We ran r2SCAN on GaAlNP (No. 156) (-1.5% uniaxial deformation along [11-20]) and found that its avg. transverse strain ε_T is 0.352 %.
When cubic thorium dioxide (-0.75% uniaxial deformation along [111]) is calculated with PBEsol, the lowest optical-branch frequency at the BZ center (negative for an imaginary mode) is 282.7 cm-1, the mean phonon thermal conductivity κ_ph at a temperature of 300 K is 17.94 W/mK, the lattice thermal conductivity κ_⊥ (normal to c) at 300 K is 17.78 W/mK, the c-axis κ_lat at 300 K is 18.26 W/mK and the lattice thermal conductivity (κ_xx + κ_yy + κ_zz)/3 at 300 K with one isotope per element is 17.96 W/mK. In the lab, unstrained ThO2 (Fm-3m) shows a thermal conductivity of 10 W/(m K). In the lab, unstrained ThO2 (cubic, Fm-3m) shows a thermal conductivity of 10 W/(m K) (ceramic, 293 K).
When In2Al2P3As (P-4m2) is calculated with r2SCAN, the density ρ is 3.972 g cm⁻³, the mean NN distance is 2.461 Å, the lattice parameter a is 4.050 Å, the c lattice constant is 11.50 Å and the average distance from the Al site to its 4 nearest neighbors is 2.404 Å.
When KLi2As (No. 160) is calculated with PBEsol (remark: without LO-TO splitting), the ω_max(Γ) is 442 cm-1.
When RbAuH2I4 (No. 23) (in the RbAgH2I4 lattice) is calculated with MACE-MPA-0 (machine-learned potential), the lowest optical-branch frequency at the BZ center (negative for an imaginary mode) is -42.37 cm-1.
When Ta3In (No. 123) is calculated with r2SCAN (remark: doubtful), the Drude ħω_p (ab-plane component) is 4.260 eV.
We ran r2SCAN on VIrCo (No. 194) (ε_biax = +0.75% in the (0001) plane) and found that its atomic volume is 12.4 Å³/atom.
When KTlPdCl3Br (Pm) is calculated with HSE06, the computed band-gap energy is 2.77 eV.